{"compound": "WO3", "space_group": "P4/nmm", "system": "+0.8% biaxial strain in the (001) plane", "method": "LDA", "remark": "without LO-TO splitting", "highest phonon wavenumber at q = 0 (without LO–TO splitting) [1/cm]": 1031}
{"compound": "trigonal Zn₃SeTe₂", "space_group": "P3m1, no. 156", "method": "PBE+D3(BJ)", "bulk modulus B0 [GPa]": 53}
{"compound": "trigonal Mg₃Zn₃S₅Se", "space_group": "P3m1, no. 156", "method": "PET-OMat-S (machine-learned potential)", "lowest ω_opt(Γ) (< 0 if imaginary) [1/cm]": 34.15}
{"compound": "orthorhombic B₃N₂As", "space_group": "Imm2, no. 44", "method": "PBEsol", "density of states N(E) averaged over approximately EF ± 0.2 eV [states/eV per atom]": 0.022}
{"compound": "Ga8SnGeO16", "space_group": "P-1", "system": "-3% biaxial strain in the (010) plane, other dimensions held", "method": "GFN1-xTB (tight binding)", "energy relative to the unstrained structure [meV atom⁻¹]": 19.75, "mean in-plane normal stress in the tension-positive convention [GPa]": -9.832}
{"compound": "tetragonal Pb₂HfNbO₆", "space_group": "P4/mmm, no. 123", "method": "MACE-MPA-0 (machine-learned potential)", "remark": "without LO-TO splitting", "highest phonon wavenumber at q = 0 (without LO–TO splitting) [1/cm]": 628}
{"compound": "orthorhombic KLaTi₂O₆", "space_group": "Amm2, no. 38", "method": "PBE", "V/N [Å³ per atom]": 12.3}
{"compound": "monoclinic In₅Ga₃P₃Sb₅", "space_group": "Pm, no. 6", "system": "under biaxial strain of +1.2% in the (100) plane", "method": "r²SCAN", "energy relative to the unstrained structure [meV atom⁻¹]": 2.112, "mean in-plane normal stress in the tension-positive convention [GPa]": 1.029}